DFT results

formula; case; method; shortest interfacial O–Ru bond, adsorbate O to surface Ru [Å]; length of the C–H bond in the adsorbed state [Å]; length of the C–O bond in the adsorbed state [Å]
CH3O adsorbed on CH2CHCH2-precovered Ru(0001) with 2.9 CH2CHCH2 per nm²; 1.02 nm² cell; rev-vdW-DF2; 2.14; 1.10; 1.43